Calculated properties

Calculations on Zn₂PtTi (Fm-3m, No. 225) with MACE-MPA-0 (machine-learned potential) yield a polycrystalline shear modulus in the Voigt-Reuss-Hill approximation of 41.15 GPa, a polycrystalline Young's modulus (Hill) of 112.5 GPa, an elastic stiffness constant C11 of 149.0 GPa, an elastic stiffness constant C12 of 136.1 GPa, an elastic stiffness constant C44 of 108.1 GPa and an isotropic Poisson ratio (VRH) of 0.366.
Calculations on Os₂Nb (Fd-3m, No. 227) with PET-OMat-S (machine-learned potential) yield a polycrystalline shear modulus in the Voigt-Reuss-Hill approximation of 93.20 GPa, a polycrystalline Young's modulus (Hill) of 253.4 GPa, an elastic stiffness constant C11 of 384.7 GPa, an elastic stiffness constant C12 of 258.5 GPa, an elastic stiffness constant C44 of 121.0 GPa and an isotropic Poisson ratio (VRH) of 0.359.
Calculations on BiKO₂ (R-3m, No. 166) with MACE-MPA-0 (machine-learned potential) yield a polycrystalline shear modulus in the Voigt-Reuss-Hill approximation of 34.23 GPa, a polycrystalline Young's modulus (Hill) of 87.72 GPa, an elastic stiffness constant C11 of 128.0 GPa, an elastic stiffness constant C12 of 45.40 GPa, an elastic stiffness constant C13 of 38.00 GPa and an elastic stiffness constant C33 of 106.8 GPa.
Calculations on TaLiTeO₆ (Imma, No. 74) with MACE-MPA-0 (machine-learned potential) yield a polycrystalline shear modulus in the Voigt-Reuss-Hill approximation of 72.69 GPa, a polycrystalline Young's modulus (Hill) of 177.3 GPa, an isotropic Poisson ratio (VRH) of 0.220, an isotropic aggregate V_P of 6.405 km/s, a speed of sound (shear waves, polycrystal) of 3.838 km/s and a Θ_D (elastic) of 508.3 K.
Calculations on ordered HgS₀.₅Se₀.₅ (P-4m2, No. 115) with GGA-PBEsol (remark: doubtful: the k-mesh, or the interpolation on it, may be too coarse) yield a polycrystalline shear modulus in the Voigt-Reuss-Hill approximation of 15.25 GPa, a polycrystalline Young's modulus (Hill) of 42.64 GPa, an elastic stiffness constant C33 of 77.62 GPa, an elastic stiffness constant C44 of 24.26 GPa, a speed of sound (shear waves, polycrystal) of 1.381 km/s and a Θ_D (elastic) of 155.9 K.
Calculations on Li (Im-3m) (started as I-43d) with PET-OMat-S (machine-learned potential) yield a polycrystalline shear modulus in the Voigt-Reuss-Hill approximation of 3.77 GPa, a polycrystalline Young's modulus (Hill) of 10.32 GPa, an elastic stiffness constant C11 of 13.96 GPa, an elastic stiffness constant C12 of 12.72 GPa, an elastic stiffness constant C44 of 9.79 GPa and an energy relative to bcc of 0.00 meV per atom. In the lab, it shows a shear modulus of 4.24 GPa (bcc, 298 K), a Young's modulus of 11.5 GPa (bcc), a C11 of 14 GPa, a C12 of 11.4 GPa (bcc, 298 K) and a C44 of 10.8 GPa (single crystal).
With PET-OMAD-S (machine-learned potential), we obtain for ordered Sc₀.₈Al₀.₂N (C2/m, No. 12) a polycrystalline shear modulus in the Voigt-Reuss-Hill approximation of 156.3 GPa, a polycrystalline Young's modulus (Hill) of 375.3 GPa, an isotropic Poisson ratio (VRH) of 0.200, an isotropic aggregate V_P of 9.810 km/s, a speed of sound (shear waves, polycrystal) of 6.005 km/s and a Θ_D (elastic) of 898.5 K.
With PET-OMAD-S (machine-learned potential), we obtain for Ga₃InB₂As₆ (P3m1, No. 156) a polycrystalline shear modulus in the Voigt-Reuss-Hill approximation of 39.91 GPa, a polycrystalline Young's modulus (Hill) of 101.4 GPa, an elastic stiffness constant C11 of 121.1 GPa, an elastic stiffness constant C12 of 47.88 GPa, an elastic stiffness constant C13 of 37.36 GPa and an elastic stiffness constant C33 of 183.7 GPa.